Computed values

| crystal | space group | system | method | remark | result |
|---|---|---|---|---|---|
| SrCaMo2O8 | I-4, tetragonal | - | PET-OMat-S (machine-learned potential) | - | V/N 14.3 Å3/atom |
| ZnSiBi2 | I-42d, tetragonal | - | r2SCAN+SOC | - | near-Fermi-level density of states (DOS, window half-width ≈ 0.2 eV) 0.067 states/eV per atom |
| ZnIn4N4S | R3m | +2% biaxial strain in the (0001) plane, other dimensions held | r²SCAN | - | wavenumber of the lowest-lying optical phonon at the Brillouin zone centre (negative if imaginary) 45.58 cm⁻¹ |
| WMo2VC4 | Pmm2 | - | SevenNet-l3i5 (machine-learned potential) | - | wavenumber of the lowest-lying optical phonon at the Brillouin zone centre (negative if imaginary) 120.9 cm⁻¹ |
| LaPt3Cu2 | P6/mmm | - | MACE-MPA-0 (machine-learned potential) | - | shear modulus (VRH average) 61.62 GPa; Hill Young's modulus EH 162.5 GPa; elastic stiffness constant C11 244.4 GPa; elastic stiffness constant C12 110.4 GPa; elastic stiffness constant C13 96.65 GPa; elastic stiffness constant C33 245.9 GPa |
| NaAgC2 | P4/mmm | - | vdW-DF2 | - | elastic stiffness constant C13 4.83 GPa; elastic stiffness constant C33 297.9 GPa; elastic stiffness constant C44 3.39 GPa; Poisson's ratio from the Hill-averaged bulk and shear moduli 0.295 |
| Sr2AlBiO6 | I4/m, tetragonal | - | GGA-PBEsol | doubtful | mean clamped-ion dielectric constant 5.096; n∞ (orientational average) 2.257 |
| LuAl | Pm-3m, cubic | - | HSE | - | V/N 21.7 Å3/atom |
| rock-salt SnTe | Fm-3m | -2.25% uniaxial strain along [001], other dimensions held | LDA | - | elastic strain energy 7.970 meV per atom; uniaxial stress σ (positive in tension) -3.834 GPa |
| Ti6SiAs | Pm-3, cubic | - | HSEsol | - | near-Fermi-level density of states (DOS, window half-width ≈ 0.2 eV) 0.989 states/eV per atom |
| PbSi7 | Cmm2, orthorhombic | - | GFN1-xTB (tight binding) | - | near-Fermi-level density of states (DOS, window half-width ≈ 0.2 eV) 0.242 states/eV per atom |
| Sc2Ir | I4/mmm, tetragonal | - | GGA-PBEsol | - | elastic Debye temperature θD 291.4 K |
| Ba2PtO4 | Cmmm | - | GGA-PBEsol | - | V/N 19.3 Å3/atom |
| CuAu-ordered CuAlSe2 | P-4m2 | - | LDA | without LO-TO splitting | ω_max(Γ) 381 cm⁻¹ |
| PbSnSSe | R3m | at 2 GPa | rev-vdW-DF2 | - | V/N 26.8 Å3/atom |
| Rb2CaCl2I2 | I4/mmm | - | SevenNet-0 (machine-learned potential) | - | V/N 39.4 Å3/atom |